Computed values

| crystal | symmetry | method | remark | result |
|---|---|---|---|---|
| CeAm₂Po₃ | Immm | r2SCAN+rVV10 | - | density of states at the Fermi energy 0.62 per eV per atom |
| KCaUBr₆ (potassium calcium uranium bromide) | P3̄1c | r2SCAN+U | - | average Bader volume per K atom 23.4 Å³; average Bader volume per Ca atom 13.9 Å³; average Bader volume per U atom 23.0 Å³; average Bader volume per Br atom 45.3 Å³ |
| K2PbCeBr8 | P2/m | r2SCAN+rVV10 | - | heat of formation -1.61 eV atom⁻¹ |
| Ba₅Ga₂ intermetallic | Ibam | DFT-r2SCAN | - | average Ba Bader charge 0.87 e; average Ga Bader charge -2.18 e |
| YIr₃P₂ (yttrium iridium phosphide) | C2/m | DFT-r2SCAN | - | ε_2^inter(0.5 eV) 24; ε_2^inter(0.75 eV) 17; ε_2^inter(1 eV) 16; ε_2^inter(1.25 eV) 18; ε_2^inter(1.5 eV) 19; ε_2^inter(2 eV) 18 |
| Mn2CuZn6 | P6/mmm | DFT-r2SCAN | metallic, and in good metals electrons carry most of the heat | B/G ratio 1.96; longitudinal acoustic velocity 4.75 km/s; transverse sound velocity 2.62 km/s; average elastic wave velocity v_m 2.92 km/s; θ_D 361 K; minimum lattice thermal conductivity 0.96 W/mK |
| FeScF6 | R-3 | r2SCAN+U | - | G 29.7 GPa; Young's modulus E 55.3 GPa; Poisson's coefficient ν -0.07; calculated density 3.18 g/cm^3; hydrostatic bulk modulus 11.1 GPa; universal anisotropy factor A_U 4.5 |
| VCl₃ (vanadium trichloride) | P1̄ | r2SCAN+U+rVV10 | - | hole density-of-states effective mass 13 m_0; VB effective density of states at 300 K 1.2e+21 cm^-3; energy offset ΔE to the next same-spin valence band 0.00 eV |